Calculated properties

formula  system  theory  remark  7th highest harmonic frequency from the guest-only partial Hessian [cm-1]  8th highest harmonic frequency from the guest-only partial Hessian [cm-1]
As2Se3 glass  one CO2 molecule, at the TS, bottleneck of one cell, d(center–nearest atom) = 2.23 Å in the unperturbed host, guest–host d_min = 2.92 Å for C···As  r2SCAN+rVV10  a learned potential made the glass; a lower path may be missing  120  110